DFT results

At the phonons at Γ and the response to a field (r2SCAN+rVV10) level, B-V2O5 (C2/c) (temperature: 900, bands: hse06, carriers: electrons, doping: 19) shows a static dielectric constant εs (AMSET input) of 83.6 and an effective polar optical phonon energy of 78 meV.
According to phonons at Γ and the response to a field (r2SCAN), AgScTe2 (P3m1) (temperature: 900, bands: hse06, carriers: electrons, doping: 19) has a static dielectric constant εs (AMSET input) of 19.6 and an effective polar optical phonon energy of 26 meV.
At the phonons at Γ and the response to a field (r2SCAN+rVV10) level, Ag₃Sn₂Si₃P₆ (I4̄3m) (temperature: 600, bands: hse06, carriers: holes, doping: 19) shows a static dielectric constant εs (AMSET input) of 24.6 and an effective polar optical phonon energy of 19 meV.
According to phonons at Γ and the response to a field (r2SCAN+rVV10), ordered Sn₀.₅Ge₀.₅S (P2₁/m) (temperature: 600, bands: hse06, carriers: electrons, doping: 19) has a static dielectric constant εs (AMSET input) of 23.1 and an effective polar optical phonon energy of 33 meV.